First-principles data

[r²SCAN molecular dynamics] rearranged a-Si3N4 slab with NH2 and NH species, one impact of a neutral 25 eV Ne atom, along the surface normal, aiming point 0.1 Å from the uppermost Si atom, trajectory missing H 0.7 Å above the top by 0.60 Å and N at the top by 0.66 Å, 0 K slab, depth d > 0 below the host's highest atom, d < 0 above it (remark: one trajectory, not a mean; a learned potential made the glass): instantaneous slab kinetic energy (t = 27.4 fs) = 14.45 eV, instantaneous slab kinetic energy (t = 36.4 fs) = 10.75 eV, instantaneous slab kinetic energy (t = 48.4 fs) = 7.73 eV, instantaneous slab kinetic energy (t = 59.7 fs) = 8.78 eV, instantaneous slab kinetic energy (t = 70.5 fs) = 6.18 eV, instantaneous slab kinetic energy (t = 80.2 fs) = 7.44 eV
[r²SCAN molecular dynamics] H-covered Si(110) with one H adsorbed on each first-layer Si atom, one impact of a neutral 25 eV Ar atom, 0° incidence (along the normal), aimed 0.1 Å from the top Si atom, passing an H 1.2 Å above the top at 0.91 Å and an Si at the top at 0.10 Å, slab temperature 0 K, depths from the uppermost host atom, positive into the slab (remark: one trajectory, not a mean): instantaneous slab kinetic energy (t = 333 fs) = 7.02 eV, instantaneous slab kinetic energy (t = 374.3 fs) = 6.60 eV
[r²SCAN molecular dynamics] bare Ru(0001) slab, one impact of a neutral 25 eV Kr atom, normally incident, aimed 0.77 Å from a top-layer Ru atom and 1.30 Å from one 2.0 Å deep, substrate temperature 0 K, depths relative to the highest substrate atom, negative above it (remark: one trajectory, not a mean): instantaneous slab kinetic energy (t = 53.8 fs) = 11.28 eV, instantaneous slab kinetic energy (t = 78 fs) = 11.52 eV, instantaneous slab kinetic energy (t = 97.4 fs) = 7.73 eV, instantaneous slab kinetic energy (t = 117.1 fs) = 5.69 eV, instantaneous slab kinetic energy (t = 155.4 fs) = 5.60 eV, instantaneous slab kinetic energy (t = 174.5 fs) = 5.97 eV
[r²SCAN molecular dynamics] amorphous SiO2 with 4.1 nm⁻² Si-CH3, one impact of a neutral 25 eV Xe atom, normally incident, aim offset 0.1 Å from the highest Si atom, line passing H (1.7 Å above the top) at 1.28 Å and C (0.8 Å above the top) at 1.40 Å, slab 0 K, depth origin at the host's highest atom, increasing downward, negative above (remark: the total energy wasn't well conserved; one trajectory, not a mean; a learned potential made the glass): instantaneous slab kinetic energy (t = 1.3 fs) = 0.00 eV, instantaneous slab kinetic energy (t = 11.8 fs) = 0.00 eV, instantaneous slab kinetic energy (t = 22.3 fs) = 0.06 eV, instantaneous slab kinetic energy (t = 32.8 fs) = 0.64 eV, instantaneous slab kinetic energy (t = 44.8 fs) = 2.06 eV, instantaneous slab kinetic energy (t = 56.8 fs) = 3.39 eV
[r²SCAN molecular dynamics] clean Si0.5Ge0.5(100)-p(2×2) surface with buckled dimers, one impact of a neutral 50 eV Ar atom, impinging along the normal, 0.1 Å from the highest Si atom, its line 0.10 Å from an Si 0.9 Å down and 1.97 Å from an Ge 3.1 Å down, 0 K slab, depth counted downward from the host's highest atom, negative above it (remark: one trajectory, not a mean): instantaneous slab kinetic energy (t = 31.1 fs) = 39.46 eV, instantaneous slab kinetic energy (t = 55.5 fs) = 31.17 eV, instantaneous slab kinetic energy (t = 109.6 fs) = 19.36 eV, instantaneous slab kinetic energy (t = 160.9 fs) = 14.93 eV, instantaneous slab kinetic energy (t = 228.9 fs) = 10.30 eV, instantaneous slab kinetic energy (t = 288.9 fs) = 11.21 eV
[r²SCAN molecular dynamics] free-standing single-layer graphene, one impact of a neutral 25 eV Ne atom, incident along the normal, aimed at a point 0.1 Å from the highest C atom, on a line that passes 0.10 Å from C at the top and 1.36 Å from C at the top, slab at 0 K, depths below the host's highest atom, negative above it (remark: one trajectory, not a mean): instantaneous slab kinetic energy (t = 0.8 fs) = 0.00 eV, instantaneous slab kinetic energy (t = 5 fs) = 0.00 eV, instantaneous slab kinetic energy (t = 9.3 fs) = 0.09 eV, instantaneous slab kinetic energy (t = 14.7 fs) = 3.36 eV, instantaneous slab kinetic energy (t = 15.8 fs) = 5.26 eV, instantaneous slab kinetic energy (t = 35.3 fs) = 9.22 eV
[r²SCAN molecular dynamics] initially bare TiN(100), after 2.8 exchanges per nm² of N for 3 Cl, one impact of a neutral 25 eV Ar atom, incident along the normal, aimed at a point 0.1 Å from the highest Ti atom, on a line that passes 0.10 Å from Ti at the top and 0.09 Å from N 1.9 Å below the top, slab at 0 K, depths below the host's highest atom, negative above it (remark: one trajectory, not a mean): instantaneous slab kinetic energy (t = 48.5 fs) = 8.31 eV, instantaneous slab kinetic energy (t = 64.8 fs) = 8.37 eV, instantaneous slab kinetic energy (t = 81.5 fs) = 8.06 eV, instantaneous slab kinetic energy (t = 98.2 fs) = 11.01 eV, instantaneous slab kinetic energy (t = 115.1 fs) = 9.99 eV, instantaneous slab kinetic energy (t = 131.9 fs) = 10.59 eV
[r²SCAN molecular dynamics] two-dimensional MoS2 monolayer, one impact of a neutral 50 eV Ar atom, projectile launched 75° from the normal, aimed to miss one top-layer sulfur atom by 1.18 Å and another by 0.63 Å, 0 K substrate, depths taken from the highest host atom, negative above it (remark: one trajectory, not a mean): instantaneous slab kinetic energy (t = 122 fs) = 1.91 eV, instantaneous slab kinetic energy (t = 165.6 fs) = 3.40 eV, instantaneous slab kinetic energy (t = 205.8 fs) = 2.03 eV
[r²SCAN molecular dynamics] bare Mo(110), one impact of a neutral 75 eV Ar atom, incident along the normal, on a line that passes 0.87 Å from Mo at the top and 0.84 Å from Mo 2.1 Å below the top, slab at 0 K, depths below the host's highest atom, negative above it (remark: one trajectory, not a mean): instantaneous slab kinetic energy (t = 23.5 fs) = 23.05 eV, instantaneous slab kinetic energy (t = 41 fs) = 44.68 eV, instantaneous slab kinetic energy (t = 99.6 fs) = 26.72 eV, instantaneous slab kinetic energy (t = 159.3 fs) = 18.09 eV, instantaneous slab kinetic energy (t = 197.3 fs) = 19.34 eV, instantaneous slab kinetic energy (t = 237.6 fs) = 15.00 eV
[r²SCAN molecular dynamics] bare Cu(111), one impact of a neutral 25 eV Cl atom, incident along the normal, on a line that passes 0.71 Å from Cu at the top and 1.90 Å from Cu at the top, slab at 0 K, depths below the host's highest atom, negative above it (remark: one trajectory, not a mean): instantaneous slab kinetic energy (t = 511.8 fs) = 4.45 eV
[r²SCAN molecular dynamics] uncovered alpha-Al2O3(0001) surface, one impact of a neutral 25 eV Ar atom, incident along the normal, on a line that passes 0.74 Å from O 0.1 Å below the top and 1.36 Å from Al at the top, slab at 0 K, depths below the host's highest atom, negative above it (remark: the total energy wasn't well conserved; one trajectory, not a mean): instantaneous slab kinetic energy (t = 72 fs) = 7.55 eV, instantaneous slab kinetic energy (t = 90.6 fs) = 8.51 eV, instantaneous slab kinetic energy (t = 109.1 fs) = 11.74 eV, instantaneous slab kinetic energy (t = 126.5 fs) = 10.73 eV, instantaneous slab kinetic energy (t = 142.9 fs) = 9.83 eV, instantaneous slab kinetic energy (t = 185.5 fs) = 7.36 eV
[r²SCAN molecular dynamics] hydroxylated monoclinic HfO2(001), with 7.6 bridging OH per nm², after adding 7.6 HF per nm², one impact of a neutral 25 eV Ar atom, incident along the normal, aimed at a point 0.1 Å from the highest Hf atom, on a line that passes 0.70 Å from F at the top and 1.99 Å from H at the top, slab at 0 K, depths below the host's highest atom, negative above it (remark: the total energy wasn't well conserved; one trajectory, not a mean): instantaneous slab kinetic energy (t = 447.1 fs) = 4.58 eV
[r²SCAN molecular dynamics] bare W(110), one impact of a neutral 50 eV Ar atom, incident at 75° from the normal, on a line that passes 1.79 Å from W at the top and 1.24 Å from W at the top, slab at 0 K, depths below the host's highest atom, negative above it (remark: one trajectory, not a mean): instantaneous slab kinetic energy (t = 0.8 fs) = 0.00 eV, instantaneous slab kinetic energy (t = 5 fs) = 0.00 eV, instantaneous slab kinetic energy (t = 9.2 fs) = 0.00 eV, instantaneous slab kinetic energy (t = 13.4 fs) = 0.00 eV, instantaneous slab kinetic energy (t = 17.6 fs) = 0.00 eV, instantaneous slab kinetic energy (t = 21.8 fs) = 0.00 eV